First-principles data

Within ωB97M-V//r²SCAN+rVV10, an inhibitor layer of butyl(dimethylamino)dimethylsilane (bound by SiMe2(nBu)(NMe2) + H* → SiC6H15* + C2H7N) on amorphous Al2O3 with 7.2 OH per nm² (1.11 nm² cell) (remark: r2SCAN+rVV10 missed its lab check on layers' densities and losses; one patch of a glass that a learned potential made; the slab has a lower form) is found to have a reaction energy per added molecule (from 0 to 0.9 per nm²) of -1.41 eV, a reaction energy per added molecule (from 0.9 to 1.8 per nm²) of -1.35 eV, a reaction energy per added molecule (from 1.8 to 2.7 per nm²) of -1.09 eV and a reaction energy per added molecule (from 2.7 to 3.6 per nm²) of -0.40 eV.
An inhibitor layer of hexanethiol (bound by HexSH → C6H13S* + ½ H2) on bare Cu(111) (1.48 nm² cell) was studied in optB88-vdW//r²SCAN+rVV10 (remark: r2SCAN+rVV10 missed its lab check on layers' densities and losses), where its reaction energy per added molecule (from 4 to 4.7 per nm²) equals -1.52 eV, its reaction energy per added molecule (from 4.7 to 5.4 per nm²) equals -1.33 eV, its reaction energy per added molecule (from 5.4 to 6.1 per nm²) equals -1.78 eV and its reaction energy per added molecule (from 6.1 to 6.7 per nm²) equals 2.32 eV.
An inhibitor layer of hexafluoroacetylacetone (enol) (bound by Hhfac → C5HO2F6* + ½ H2) on clean (110) surface of tungsten (1.48 nm² cell) was studied in rev-vdW-DF2//r²SCAN+rVV10 (remark: r2SCAN+rVV10 missed its lab check on layers' densities and losses), where its reaction energy per added molecule (from 0 to 0.7 per nm²) equals -3.62 eV, its reaction energy per added molecule (from 0.7 to 1.3 per nm²) equals -3.87 eV, its reaction energy per added molecule (from 1.3 to 2 per nm²) equals -3.68 eV and its reaction energy per added molecule (from 2 to 2.7 per nm²) equals -1.50 eV.
Within HSE06-D3(BJ)//r²SCAN+rVV10, an inhibitor layer of 1,2,4-triazole (bound by triazole + OH* → C2H2N3* + H2O) on a-SiO2 with an OH site density of 4.1 sites/nm² (1.45 nm² cell) (remark: r2SCAN+rVV10 missed its lab check on layers' densities and losses; one patch of a glass that a learned potential made; the full layer is unfavourable at 200 °C and 100 Pa; the slab has a lower form; this layer may not form) is found to have a reaction energy per added molecule (from 2.8 to 3.4 per nm²) of 0.70 eV and a reaction energy per added molecule (from 3.4 to 4.1 per nm²) of 1.55 eV.
An ordered monolayer of the thiol C6H6S (R-SH → RS* + H*, R = phenyl, H* on a surface anion) on pristine (001) facet of monoclinic-phase HfO2 was studied in r²SCAN+rVV10 on rev-vdW-DF2 geometries (remark: not checked against measurements; a small difference, which magnifies errors; at one density or more, includes a rearrangement of the surface), where its reaction energy per added molecule (on going from 2.53 to 3.79 per nm², negative if favourable) equals -1.5 eV.